Calculated properties

interstitial H at the metastable form of the Σ5 (310)[001] symmetric tilt grain boundary in θ-CuAl2 (most stable interstitial segregation site, A = 0.91 nm² per solute atom) was studied in r2SCAN meta-GGA (remark: not checked against measurements; a lower structure may exist), where its segregation energy, E_seg, with the solute at an interstitial site in bulk CuAl2 as reference (negative for attraction) equals -0.27 eV.